Computed values

When the (010) Ga5P4Sb surface (Cm, #8) (slab thickness = 7.9 Å) is calculated with HSE12, the calculated Eg^dir is 2.271 eV.
Experiment gives bulk TiO2 (anatase, I41/amd) a smallest direct gap of 3.5 eV. When the (010) surface of baddeleyite-type TiO2 (P21/c) (7.3 Å film) is calculated with HSE06 hybrid DFT, the calculated Eg^dir is 3.404 eV.
We ran HISS on the (010) surface of InAl4P2As3 (Cm) (8.0 Å film) and found that its calculated Eg^dir is 2.433 eV.
When a free-standing 2D crystal of Sn2CaS5 (Pmmn, #59) (number of layers: 1) is calculated with r2SCAN+D3(BJ), the calculated Eg^dir is 1.756 eV.